Calculated properties

Crystal, Case, Theory, Remark, "log k (base 10, k in s⁻¹) for the surface reaction from the adsorbed state at 250 °C"
"methylated amorphous SiO2 (a model of SiOCH), with 2.8 Si-CH3 and 1.4 OH per nm²", "reaction O-H* + Ru(dmbd)(CO)3 → O-Ru(CO)3(dmbd·H)* (Ru(dmbd)(CO)3 = tricarbonyl(2,3-dimethylbutadiene)ruthenium) at a full inhibitor layer of bis(dimethylamino)dimethylsilane (bound by SiMe2(NMe2)2 + H* → SiC4H12N* + C2H7N; 0.7 per nm²), 1.45 nm² cell, gas at 10 Pa", transition-state theory on rev-vdW-DF2//r2SCAN+rVV10, not checked against measurements; one patch of a glass that a learned potential made; the slab may have a lower form; with estimated vibrations, -18.1
amorphous Si3N4 with 4.3 F and 4.3 NH per nm², "reaction MoCl5 → MoCl4* + Cl* (opening one of the surface's Si-N bonds), 1.16 nm² cell, gas at 10 Pa", transition-state theory on rev-vdW-DF2//r2SCAN+rVV10, this method missed its lab check on sticking probabilities; its edge-sharing tetrahedra may be unusually reactive; one patch of a glass that a learned potential made; the slab has a lower form; with estimated vibrations, 9.3